Calculated properties

| formula | symmetry | case | method | remark | magnetic moment [μB/atom] |
|---|---|---|---|---|---|
| Fe5Mn2 | P-1 | (010)-oriented surface, 10.6 Å film | HSE06 | - | 3.24 |
| Fe2SN3 | Pm | - | HSE06 | doubtful: it relaxed to a cell whose proportions differ from the given one's by over 8% | 0.25 |
| triclinic copper tungstate | - | - | LDA | not the ground state | 0.00 |
| SnMnSe4 | P2/m | - | r²SCAN+rVV10 | - | 0.49 |
| Ru2GdB2 | Fddd | (010)-oriented surface, 4.4 Å film | HSEsol | - | 1.40 |
| NiMg3O4 | Cmmm | - | SCAN | - | 0.25 |
| VHf2S2Se4 | Cm | - | rev-vdW-DF2 | - | 0.12 |
| Co2RuScC | P4/mmm | - | LDA (VWN) | - | 0.13 |